Computed values

Compound	Symmetry	System	Theory	Surface energy [J/m²]
tetragonal Sc$_{4}$NbGe$_{3}$ (1 1 1)	I4/mcm	-	DFT-LDA	1.77
Na2Li2Sr2CaSi2N6	P1	(001) surface	r²SCAN	0.80
half-Heusler LiGaSn	F-43m	(100) surface	r²SCAN	0.66
MgZn2N2	P-3m1	(0001) surface	r²SCAN	0.72
tetragonal BaNi2As2	I4/mmm	(103) surface, no spin	r²SCAN	0.59
B2 LuIr	Pm-3m	(111) surface	r²SCAN	2.03
ZrZnGa2	P4/mmm	(100) surface	r²SCAN	1.46
Ta2Ru3Zn2	I4/mmm	(001) surface	r²SCAN	1.26
tetragonal Ti$_{7}$Al$_{13}$ (1 1 5)	P4/mmm	-	r²SCAN	1.39
orthorhombic Be$_{2}$AlSbTe$_{2}$ (1 0 0)	Cmc2$_{1}$	-	r2SCAN+rVV10	0.44
monoclinic LiVO$_{3}$·H$_{2}$O (1 0 1)	P2$_{1}$/m	-	r2SCAN+rVV10	0.54
tetragonal Ti$_{2}$Mo$_{2}$Ru (1 1 0)	I4/mmm	-	r²SCAN	2.72
tetragonal LiZr$_{2}$Nb$_{2}$Ge$_{2}$O (0 0 1)	P4/nmm	-	GGA-PBEsol	0.80
rhombohedral NiTe (10-10)	R3m	no spin	r²SCAN	0.57
AlGaRe2Si2	P4mm	(110) face	r²SCAN	2.26
tetragonal Fe2B	I4/mcm	(310) surface	r²SCAN	2.98